DFT results

We ran rev-vdW-DF2 on the reaction CH3OH* → CH3* + OH* on Mo/Si-terminated tetragonal MoSi2(110) and found that its C-O separation at the saddle point for the dissociating bond is 2.06 Å, its imaginary frequency of the transition state (magnitude, rigid slab) is 465 cm-1, its net charge on the adsorbate at the saddle point (Bader partitioning) is -0.50 e and its zero-point energy contribution to the forward activation barrier is -0.16 eV.